MgCdSe2 (P-4m2), temperature: 300, carriers: electrons, doping: 19
functional: strained cells' stresses (r2SCAN+rVV10)
longitudinal (P-wave) modulus fed into AMSET: 73 GPa

Ba4HfO6 (R-3c), temperature: 300, carriers: electrons, doping: 19
functional: r2SCAN
longitudinal (P-wave) modulus fed into AMSET: 137 GPa

ZnO, temperature: 300, carriers: electrons, doping: 19
functional: r2SCAN
longitudinal (P-wave) modulus fed into AMSET: 206 GPa

Ag2GaBSe4 (I-4), temperature: 300, carriers: electrons, doping: 19
functional: r2SCAN
longitudinal (P-wave) modulus fed into AMSET: 86 GPa